First-principles data

When the ordered CoGa0.5Al0.5(110) surface (Fm-3m, #225) (8.0 Å thick layer) is calculated with HSE06, the computed E_gap is 0.00 eV. We ran PET-MAD-S 1.6 (machine-learned potential) on In3AsSb2 (C2/m) and found that its volume per atom is 27.2 Å³/atom. As measured, GeP (tetragonal high-pressure phase (distorted NaCl), quenched, I4mm) has a density of 4.9 g/cm³ (X-ray density). We ran rev-vdW-DF2 on GeP (P-3m1) and found that its a-axis lattice constant is 3.712 angstrom, its unit-cell edge length c is 6.834 angstrom, its mass density is 4.219 g/cm^3, its ⟨dNN⟩ is 2.381 angstrom and its average interlayer spacing is 6.834 angstrom. We ran SCAN+rVV10 on substitutional Pb on the Sn site (PbSn) in Bi2SnY4 (I-42d, #122) (1/4 substitution) and found that its electronic DOS in a window of about ±0.4 eV centered on the Fermi energy is 0.852 states/eV per atom. We ran r2SCAN on substitutional O on the N site (ON) in Al2InNAs2 (Cm, #8) (1/6 substitution) and found that its substitution energy E_sub is -2.78 eV. We ran PET-MAD-S 1.6 (machine-learned potential) on ordered In0.75Ga0.25As0.5Sb0.5 (Fmm2, #42) and found that its modulus of rigidity (Hill average) is 24.91 GPa, its polycrystalline Young's modulus (Hill) is 64.09 GPa, its maximum zone-centre phonon frequency ω_max of the modelled cell is 219.6 cm^-1, its mixing energy relative to Ga2AsSb and In2AsSb in the P-4m2 structure is 7.754 meV per atom, its polycrystalline Poisson's ratio ν (Hill average) is 0.287 and its empirically estimated Vickers hardness is 3.761 GPa. When Bi3Pt2Te (P-3, #147) is calculated with optB88-vdW, the electronic DOS in a window of about ±0.4 eV centered on the Fermi energy is 0.471 states/eV per atom. When a sheet of Bi2Sb2Te3Se3 is calculated with r2SCAN, the electron effective mass is 0.13 m_e. We ran LDA on the (010) surface of Zr2CrN3 (Immm) (9.0 Å film) (remark: doubtful) and found that its DOS spin polarization near EF is -23.36 %. We ran r2SCAN on the CsIBr2(10-10) surface (R-3m, #166) (3.7 Å thick layer) (remark: doubtful: a label or description may not fit the structure that was computed) and found that its computed E_gap is 2.86 eV. When DyIr2Si2 (I4/mmm) is calculated with HSE06, the magnetization M is 1.01 Bohr magnetons per atom. We ran PBEsol on substitutional Pb on the Y site (PbY) in AlB2-type YB2 (1/8 substitution) and found that its substitution energy E_sub is 3.86 eV.